DFT results

We ran LDA on trigonal AuCu2 [P-3m1] (-3% [0001] uniaxial strain, lateral dimensions fixed) and found that its softest optical mode frequency at q = 0 (negative if unstable) is 89.78 cm⁻¹.
We ran PBE on orthorhombic WMoO6 [Cmm2] and found that its longest center-to-vertex distance in the O coordination polyhedron is 1.811 angstrom.